Simulation summary

With r2SCAN+rVV10, we obtain for tetrakis(dimethylamido)hafnium adsorbed on Si0.5Ge0.5(100), with OH on each dimer's Si and H on its Ge, on alternate sides of the row (1.22 nm² cell) (remark: one random arrangement of the alloy) a d$_{min}$(N_molecule–Si_surface) of 1.91 Å, a d$_{min}$(Hf_molecule–O_surface) of 2.21 Å, a d$_{min}$(N_molecule–H_surface) of 2.01 Å and a Δd$_{max}$(Hf–N)/d$_{0}$ upon adsorption of 12 %.